* intergranular self-diffusion in fcc silver along the (221)[1-10] symmetric tilt boundary (Σ = 9): GGA-PBEsol (remark: the same calculation in r2SCAN missed its lab check) energy barrier for silver-vacancy migration parallel to [1-10] 0.20 eV, energy barrier for silver-vacancy migration parallel to [11-4] 0.20 eV, Em(Ag_i) along [1-10], self-interstitial 0.36 eV